{"compound": "CrCoB2", "space_group": "Amm2", "method": "PET-OMat-S (machine-learned potential)", "shear modulus (Hill average) [GPa]": 157.7, "Young's modulus (Hill average) [GPa]": 398.7, "Poisson's ratio (Hill average)": 0.264, "longitudinal speed of sound in a polycrystal [km/s]": 8.544, "transverse speed of sound in a polycrystal [km/s]": 4.837, "elastic Debye temperature [K]": 795.3}
{"compound": "ordered Mg0.25Zn0.75Se", "space_group": "Pmm2", "method": "MACE-MPA-0 (machine-learned potential)", "shear modulus (Hill average) [GPa]": 22.88, "Young's modulus (Hill average) [GPa]": 60.06, "Poisson's ratio (Hill average)": 0.312, "longitudinal speed of sound in a polycrystal [km/s]": 4.302, "transverse speed of sound in a polycrystal [km/s]": 2.248, "elastic Debye temperature [K]": 257.5}
{"compound": "ScAlO3", "space_group": "R32", "expt.": "ScAlO3 (perovskite, Pnma): shear modulus 140 GPa (isotropic aggregate value)", "method": "r2SCAN meta-GGA", "shear modulus (Hill average) [GPa]": 112.2, "Young's modulus (Hill average) [GPa]": 287.4, "elastic constant C11 [GPa]": 394.8, "elastic constant C12 [GPa]": 165.7, "elastic constant C13 [GPa]": 129.9}
{"compound": "ordered GaP0.5As0.5", "space_group": "P3m1", "system": "same cell size and shape as In2PAs", "method": "DFT (PBE)", "remark": "doubtful", "shear modulus (Hill average) [GPa]": 28.75, "Young's modulus (Hill average) [GPa]": 56.16, "elastic constant C11 [GPa]": 57.63, "elastic constant C12 [GPa]": 0.51, "elastic constant C13 [GPa]": -4.43, "elastic constant C33 [GPa]": 62.39}